Computed values

bare monoclinic HfO2(-111), surface Hf atom (bonded to 6 O, and to F of the adsorbate; 1.3 Å below the adsorbate-free surface's top heavy atom; one of 2 alike) beside reacted SiF4 (split into F3Si (on Hf and O) and F (on Hf)), coverage 0.76 per nm²; HSE06 ΔSCF on r²SCAN+rVV10 geometries (remark: its lab check passed, but had no case like this; its calibration, in a metal, may not carry over; other products may be lower; less sure for a transition metal in a compound); core-level Hf 4f7/2 binding energy (from the vacuum level of the adsorbate-free surface, calibrated to one measured line) 21.65 eV